Calculated properties

## rearranged form of amorphous Si3N4 with F and NH, one impact of a neutral 15 eV Ar atom, incident along the normal, aimed at a point 0.1 Å from the middle of the widest gap between the top atoms, on a line that passes 0.24 Å from H 1.7 Å below the top and 0.37 Å from N 2.5 Å below the top, slab at 0 K
r2SCAN molecular dynamics results
remark: not checked against measurements; one trajectory, not a mean; a learned potential made the glass
exit angle of the reflected Ar (from the normal): 22 degrees
scattering angle of the reflected Ar (from its incident direction): 158 degrees

## Si(100)-(2×1), with one OH and one H on each dimer, and every OH on the same side of the row, one impact of a neutral 25 eV Ar atom, incident along the normal, aimed at a point 0.1 Å from the highest Si atom, on a line that passes 0.97 Å from H 2.0 Å above the top and 0.73 Å from O 1.5 Å above the top, slab at 0 K
r2SCAN molecular dynamics results
remark: not checked against measurements; one trajectory, not a mean
exit angle of the reflected Ar (from the normal): 11 degrees
scattering angle of the reflected Ar (from its incident direction): 169 degrees

## AlN(0001) with 0.75 ML NH₂ and 0.25 ML NH₃ on top Al sites, one impact of a neutral 25 eV Ar atom, normal incidence, aimed 0.1 Å from the highest Al atom, on a line passing 0.75 Å from an H 0.6 Å above the top and 0.90 Å from an H 0.5 Å above the top, slab at 0 K
r2SCAN molecular dynamics results
remark: not checked against measurements; one trajectory, not a mean
exit angle of the reflected Ar (from the normal): 4 degrees
scattering angle of the reflected Ar (from its incident direction): 176 degrees